Simulation summary

- reactant complex of the gas-phase protolysis Rh(acac)(cod) + HCOOH → Rh(HCOO)(cod) + Hacac, singlet; Hacac: acetylacetone (enol), acac: acetylacetonate, cod: 1,5-cyclooctadiene: PBE0-D3(BJ)//ωB97X-D3(BJ) (remark: not checked against measurements) H_rel (298 K, separated reactants as zero) -41.1 kJ mol⁻¹
- reactant complex for WCl5 + Si(NH2)4 → W(NHSi(NH2)3)Cl4 + HCl in the gas phase, doublet; second reactant: a molecular model of an amino group; surface modeled: silicon nitride: PBE0-D3(BJ)//ωB97X-D3(BJ) (remark: not checked against measurements; strong spin-orbit coupling is left out) H_rel (298 K, separated reactants as zero) -126.5 kJ mol⁻¹
- reactant complex of the gas-phase oxidative addition MoCp(CO)(NO) + Si2H6 → Mo(SiH3)2Cp(CO)(NO), singlet state: PBE0-D3(BJ)//ωB97X-D3(BJ) (ωB97X-V for some structures) (remark: not checked against measurements) H_rel (298 K, separated reactants as zero) -167.1 kJ mol⁻¹
- pre-reaction complex of the gas-phase reaction CH3CH2OH + Si(NH2)4 → NH3 + Si(NH2)3(OCH2CH3), singlet; second reactant: a molecular model of an amino group; surface modeled: silicon nitride: PBE0-D3(BJ)//ωB97X-D3(BJ) (remark: not checked against measurements) H_rel (298 K, separated reactants as zero) -31.0 kJ mol⁻¹
- entrance-channel complex of the gas-phase IrCl(CO)2 + NH3 → IrH(NH2)Cl(CO)2 oxidative addition, singlet state: ωB97M-V//ωB97X-D3(BJ) (remark: not checked against measurements) H_rel (298 K, separated reactants as zero) -164.8 kJ mol⁻¹
- post-reactive complex in the gas-phase reaction of RhCl3 with HI to give RhCl2I and HCl, singlet state: r2SCAN-D4//ωB97X-D3(BJ) (remark: not checked against measurements; a ground state's spin is unsure) H_rel (298 K, separated reactants as zero) -98.4 kJ mol⁻¹
- product complex of the gas-phase reaction Al(CH3CH(CH3)O)(CH3)2 + Si(OH)(OSiH3)3 → Al(OSi(OSiH3)3)(CH3)2 + CH3CH(CH3)OH, singlet; second reactant: a molecular model of a lone silanol; surface modeled: silica: r2SCAN-D4//ωB97X-D3(BJ) (remark: not checked against measurements) H_rel (298 K, separated reactants as zero) -151.8 kJ mol⁻¹
- product complex of the gas-phase ligand exchange Ru(Me-amd)2(CO)2 + Si2H6 → RuH(Me-amd)(CO)2 + CH3NC(CH3)N(CH3)SiH2SiH3, singlet; Me-amd: N,N'-dimethylacetamidinate: r2SCAN-D4//ωB97X-D3(BJ) (remark: not checked against measurements) H_rel (298 K, separated reactants as zero) -58.2 kJ mol⁻¹
- product complex for the gas-phase ligand-exchange reaction TiF4 + AlCl3 → TiClF3 + AlCl2F, singlet state: PW6B95-D3(BJ)//ωB97X-D3(BJ) (remark: not checked against measurements) H_rel (298 K, separated reactants as zero) -109.6 kJ mol⁻¹
- the reactant complex of the gas-phase insertion MoF5 + SiCl2 → Mo(SiCl2F)F4, doublet: r2SCAN-D4//ωB97X-D3(BJ) (remark: not checked against measurements) H_rel (298 K, separated reactants as zero) -96.4 kJ mol⁻¹
- intermediate of the gas-phase abstraction MoO2I2 + SiH3 → MoO2I + SiH3I, doublet, with both the old and the new bonds, off the path: ωB97M-V//ωB97X-D3(BJ) (remark: not checked against measurements) H_rel (298 K, separated reactants as zero) -121.8 kJ mol⁻¹
- the reactant complex of the gas-phase abstraction Ru(CH2CHCHCH2)(PhEt) + H → Ru(cyclo[C(CH2CH2)CHCHCHCHCH])(CH2CHCHCH2) + H2, doublet; PhEt: ethylbenzene: PW6B95-D3(BJ)//ωB97X-D3(BJ) (remark: not checked against measurements) H_rel (298 K, separated reactants as zero) -79.0 kJ mol⁻¹
- the reactant complex of the gas-phase ligand exchange NiCl2 + Si2H6 → NiHCl + SiH3SiH2Cl, triplet: PW6B95-D3(BJ)//ωB97X-D3(BJ) (remark: not checked against measurements) H_rel (298 K, separated reactants as zero) -39.7 kJ mol⁻¹
- the reactant complex of the gas-phase protolysis Al(CH3)2Cl + HCOOH → Al(HCOO)(CH3)2 + HCl, singlet: PW6B95-D3(BJ)//ωB97X-D3(BJ) (remark: not checked against measurements) H_rel (298 K, separated reactants as zero) -109.6 kJ mol⁻¹
- the product complex of the gas-phase ligand exchange BBr3 + AlH(CH3)2 → BHBr2 + Al(CH3)2Br, singlet: ωB97M-V//ωB97X-D3(BJ) (remark: not checked against measurements) H_rel (298 K, separated reactants as zero) -161.1 kJ mol⁻¹
- intermediate minimum on the potential energy surface for the gas-phase ligand exchange MoOCl4 + AlI3 → MoOCl3I + AlClI2, on the singlet surface, new bonds made with the old ones still present: PW6B95-D3(BJ)//ωB97X-D3(BJ) (remark: not checked against measurements) H_rel (298 K, separated reactants as zero) -79.8 kJ mol⁻¹